Within LDA, a film, in (100) orientation, of ordered Sc0.2In0.8N (~7 Å slab cut parallel to {310} of the cubic parent structure, with Y occupying the outermost In sites) is found to have a valence band maximum below the vacuum level of 3.43 eV. Within PBEsol, Cd3ZnS3Te (010) [Cm, monoclinic] (8.3 Å thick) is found to have an electron affinity (EA) of 4.02 eV. V3Ir4Al8 [Pm-3m, cubic] was studied in r2SCAN, where its lattice parameter a equals 6.011 Å. Within PBEsol, TaMn2Si [Fm-3m, cubic] is found to have a lowest q = 0 optical phonon frequency ν_opt (minus sign if imaginary) of 228.3 cm-1. Ge substituting for Te in skippenite (Bi2Se2Te) [R-3m] (1 in 7) was studied in PET-OMAD-S (machine-learned potential) (remark: doubtful: it includes the strain energy of another functional's geometry), where its substitution energy equals 1.81 eV. An Ag-for-W substitution (Ag_W) in D019 WIr3 (1/6 substitution) was studied in BLYP, where its density of electronic states g(E) within roughly 0.4 eV on either side of the Fermi level equals 0.592 states/eV per atom. Within HSE06, MgSc4PtCu2 (10-10) [R-3m, rhombohedral] (5.4 Å thick) is found to have a density of electronic states g(E) within roughly 0.2 eV on either side of the Fermi level of 0.636 states/eV per atom. Zr3Se [I-4, tetragonal] was studied in r2SCAN, where its density of electronic states g(E) within roughly 0.4 eV on either side of the Fermi level equals 0.736 states/eV per atom. Within r2SCAN, MoReS3Te [Pm, monoclinic] is found to have a density of electronic states g(E) within roughly 0.4 eV on either side of the Fermi level of 0.577 states/eV per atom. EuPt2Si2 [Fmmm, orthorhombic] was studied in HSE06, where its density of electronic states g(E) within roughly 0.4 eV on either side of the Fermi level equals 0.394 states/eV per atom and its maximum local spin moment equals 6.892 μB. A neutral P-site vacancy (V_P) (site 1 of 2) in Y8P3S4 [C2/m, monoclinic] (relative to the pure elements, supercell of 30 atoms) was studied in BEEF-vdW (remark: doubtful: it includes the strain energy of another functional's geometry), where its formation energy equals 3.86 eV. Within PBEsol, a neutral Rb-site vacancy (V_Rb) (6-fold site) in Rb4IrO4 [C2/m, monoclinic] (cell size N_atoms = 36) is found to have a calculated E_gap (HOMO-LUMO) of 0.000 eV. A neutral Ca vacancy (site 1 of 2) in Ca4HfNb3N8 [R-3m] (32-atom cell) was studied in r2SCAN, where its density of electronic states g(E) within roughly 0.4 eV on either side of the Fermi level equals 0.245 states/eV per atom. A Ta-for-Ru substitution (Ta_Ru) in Ca2Ru2O7 [I41/amd, tetragonal] (1/8 substitution) was studied in r2SCAN, where its substitution energy equals -7.22 eV. Within LDA, a sheet of Li2OsCl6 [R-3] (2 layers) is found to have a density of electronic states g(E) within roughly 0.2 eV on either side of the Fermi level of 0.642 states/eV per atom, a spin polarisation of the electronic states near the Fermi level of -97.20 % and a maximum local spin moment of 1.381 μB. A Cd-for-Li substitution (Cd_Li) in LiBa2CuP2 [P-6m2, hexagonal] (1/4 substitution) was studied in PBEsol (remark: doubtful), where its M_tot per cell equals 0.107 μB and its maximum local spin moment equals 0.004 μB. Within SCAN+rVV10, Y3Rh2PdIn3 (10-10) [P-62m, hexagonal] (6.5 Å thick) is found to have a vacuum work function of 3.31 eV. tetragonal GeP [I4mm, tetragonal] was studied in r2SCAN+SOC, where its density of electronic states g(E) within roughly 0.4 eV on either side of the Fermi level equals 0.235 states/eV per atom. An Ag-for-Au substitution (Ag_Au) in LaAuZn2Ge [I4mm, tetragonal] (1/5 substitution) was studied in r2SCAN, where its lattice parameter a equals 4.258 Å, its unit cell dimension c equals 11.13 Å, its average distance from the dopant site to its 5 nearest neighbors equals 2.589 Å and its ΔV_atom/V_atom equals 0.064 %. A Sb-for-Sn substitution (Sb_Sn) (next to 1 Ge, 1 Si and 2 Sn) in ordered Sn0.375Ge0.375Si0.25 [Pm, monoclinic] (1/12 substitution) was studied in HSE06, where its calculated E_gap (HOMO-LUMO) equals 0.000 eV. RuFeP2 [Pmc21, orthorhombic] was studied in r2SCAN+rVV10, where its total magnetic moment per atom equals 0.02 Bohr magnetons per atom. Within LDA, cubic InN is found to have a formation energy from the elements of -0.17 eV per atom. Experimentally, InN (wurtzite, P63mc) has a formation enthalpy of -0.0997 eV/atom (298 K). InGa3PSb3 [Amm2, orthorhombic] was studied in B3PW91, where its calculated width of the largest electronic gap close to E_F equals 0.822 eV and its calculated E_gap (HOMO-LUMO) equals 0.822 eV. Within r2SCAN, Cu2GaAsSe4 (100) [I-42m, tetragonal] (11.4 Å thick) is found to have an E_surf of 0.53 J m⁻². Within LDA, Mg4MnNi7 [Cmm2, orthorhombic] (near pair) is found to have a density of electronic states g(E) within roughly 0.4 eV on either side of the Fermi level of 0.876 states/eV per atom and a maximum local spin moment of 2.630 μB. Cd2OS [Cm, monoclinic] was studied in r2SCAN+D3(BJ), where its atomic volume equals 19.8 Å³ per atom. Within r2SCAN, a Se-for-Ta substitution (Se_Ta) in double perovskite Sr2AlTaO6 [Fm-3m, cubic] (1/4 substitution) is found to have a M_tot per cell of 1 μB and a maximum local spin moment of 0.183 μB. Within PBEsol, a W-for-Hf substitution (W_Hf) in ordered Hf0.2Ti0.8C [R-3m, rhombohedral] (1/4 substitution) is found to have a substitution energy of 0.99 eV. A Zn-for-Ga substitution (Zn_Ga) in K2LiGaF6 [Fm-3m, cubic] (1/4 substitution) was studied in LDA, where its M_tot per cell equals 1 μB and its maximum local spin moment equals 0.216 μB. Within HSEsol+SOC, a Ta-for-Ti substitution (Ta_Ti) (site 2 of 2) in Ti8GaC4 [C2/m, monoclinic] (1/16 substitution) is found to have a density of electronic states g(E) within roughly 0.4 eV on either side of the Fermi level of 0.395 states/eV per atom. Hf substituting for Zr in ZrCo2Al [Fm-3m] (1 in 8) was studied in PBEsol, where its lattice parameter a equals 5.990 Å, its average distance from the dopant site to its 8 nearest neighbors equals 2.583 Å and its ΔV_atom/V_atom equals -0.248 %. HfNiGe2 [P4/nmm, tetragonal] was studied in r2SCAN, where its C33 equals 194.1 GPa, its C44 equals 95.84 GPa, its ν (Hill average) equals 0.267, its longitudinal wave velocity of the polycrystalline aggregate equals 4.844 km s⁻¹, its polycrystalline transverse sound velocity equals 2.732 km s⁻¹ and its Θ_D (elastic) equals 360.7 K.